{"compound": "La₅Ag", "space_group": "P4/mmm", "system": "Cu_{Ag} defect, 1/4 substitution", "method": "PET-MAD-S 1.6 (machine-learned potential)", "remark": "doubtful: it relaxed to a cell whose proportions differ from the given one's by over 8%", "substitution energy [eV]": 0.31}
{"compound": "TaW2Mo", "space_group": "F-43m", "method": "EAM (force field)", "shear modulus (Hill average) [GPa]": 120.7, "Young's modulus (Hill average) [GPa]": 313.9, "elastic constant C11 [GPa]": 411.8, "elastic constant C12 [GPa]": 187.3, "elastic constant C44 [GPa]": 126.7, "Poisson's ratio (Hill average)": 0.300}
{"compound": "Nb₃Au₂", "space_group": "I4/mmm", "system": "Mo_{Nb} defect (next to 2 Au and 12 Nb), 1/15 substitution", "method": "r²SCAN", "substitution energy [eV]": 0.02}
{"compound": "Mo₂N₃", "space_group": "Cm", "system": "(010)-oriented surface, film 12.8 angstroms in thickness", "method": "vdW-DF2", "remark": "doubtful: it includes the strain energy of another functional's geometry", "surface energy [J/m²]": 2.06}
{"compound": "Au₁₄AgAl", "space_group": "P4/mmm", "system": "neutral Ag_{Au} defect (site 4 of 5), supercell size: 32 atoms", "method": "r²SCAN", "mean outward shift of the defect site's first shell of neighbours [Å]": -0.001, "largest shift of a host atom [Å]": 0.057}
{"compound": "In3Ga3N4As2", "space_group": "P3m1", "system": "Sn substituting for Ga (site 2 of 3), 1 in 9", "method": "HSE", "substitution energy [eV]": 1.00}
{"compound": "NbRu₃Ge₂", "space_group": "P4/mmm", "method": "GGA-PBEsol", "volume [Å³ per atom]": 14.1}
{"compound": "Ga₂Al₅N₇", "space_group": "C2/m", "method": "PET-MAD-S 1.6+D3(BJ) (machine-learned potential)", "shear modulus (Hill average) [GPa]": 195.7, "Young's modulus (Hill average) [GPa]": 468.9, "Poisson's ratio (Hill average)": 0.198, "longitudinal speed of sound in a polycrystal [km/s]": 9.983, "transverse speed of sound in a polycrystal [km/s]": 6.125, "elastic Debye temperature [K]": 987.4}